Simulation summary

1. Sc2Mn4Al3C3 [C2/c]: r2SCAN+rVV10 cell volume per atom 12 Å³ per atom
2. Y4C5 [P2/m], (102) surface: r²SCAN surface formation energy 1.3 J/m²
3. (110) BaAl4 surface [I4/mmm]: r²SCAN workfunction 3.5 eV
4. Ba3NiRu2O9 [P63/mmc]: r²SCAN magnetic moment 0.0 μB per atom
5. Sc2Mn3Ir [C2/m]: r²SCAN bulk modulus 101 GPa
6. ErSiH [Cmcm]: r²SCAN modulus of rigidity 65 GPa, Young's modulus of elasticity 159 GPa
7. Nb18Ga11Sb [C2]: r²SCAN modulus of rigidity 101 GPa, Young's modulus of elasticity 255 GPa
8. CdInGeAs3 [Cm]: r2SCAN+rVV10 modulus of rigidity 28 GPa, Young's modulus of elasticity 73 GPa